{"compound": "trigonal intermetallic LaRhPdSn", "space_group": "#164", "method": "DFT-r2SCAN", "ρλ product along the least favorable axis [×10⁻¹⁶ Ω m²]": 25.2}